DFT results

Task: estimate the PW91 result for silicon-site antimony in MoSiAs [P4/nmm] (substitution level 1/8) (remark: doubtful: it includes the strain energy of another functional's geometry).
Answer: substitution energy 2.25 eV

Task: estimate the PBEsol result for oxygen-site bromine (2-fold site) in TiO₂ [Pnma] (substitution level 1/16).
Answer: substitution energy 3.19 eV

Q: What does PBEsol+D3(BJ) give for Cd substituting for Zn (site 1 of 2) in 4H-ZnS [P63mc] (1 in 16) (remark: doubtful: it includes the strain energy of another functional's geometry)?
A: The substitution energy is 0.39 eV.

Task: estimate the PET-OMat-S (machine-learned potential) result for germanium-site antimony (6-fold site) in Ge₂SiN₄ [Imma] (substitution level 1/8).
Answer: substitution energy 2.27 eV